C15H12AgN3O3S [P-1] | DFT (r2SCAN) | r²SCAN energy gap without spin-orbit interaction: 2.33 eV
Pd4 Y3 Zn2 [C2/m] | DFT (r2SCAN) | ⟨V_Bader⟩(Y): 15.7 Å3 | ⟨V_Bader⟩(Pd): 24.6 Å3 | ⟨V_Bader⟩(Zn): 16.7 Å3
Br6 K1 Np1 Tl2 [P21/c] | r2SCAN+U | J_s: 0.12 T
Cd1 Pd2 Sm2 [P4/mbm] | DFT (r2SCAN) | incompressibility: 84 GPa